Simulation summary

crystal & space group & case & method & calculated electronic band gap [eV] \\
\hline
tetragonal AlKO₂ & #122 & - & DFT-r2SCAN & 4.85 \\
tetragonal Sn₂V₅Zr & #115 & - & DFT-HSE06 & 0.00 \\
Se2S & C2 & +2.4% biaxial strain in the (010) plane & r2SCAN+D3(BJ) & 1.23 \\
orthorhombic BrF₅ & #36 & - & QSGW & 8.64 \\
SrSbAsO6 & P312 & - & DFT-HSE06 & 5.06 \\
Pt4NbW3 & I4/mmm & - & HSE12 & 0.00 \\
hexagonal AgAsY & #194 & on the lattice of YPdAs & HISS & 0.00 \\
hexagonal OY₃ & #182 & on the lattice of Sc3O & DFT-HSE06 & 0.00 \\
Au2AsPO8 & C2 & - & N12-SX & 3.82 \\
hexagonal O₂SSc₂ & #194 & - & mBJ & 3.03 \\
Ti6MoWCo4 & I4/mmm & - & MS-B86bl & 0.00 \\
ullmannite-type BiIrS & - & - & vdW-DF3-opt1 & 0.64 \\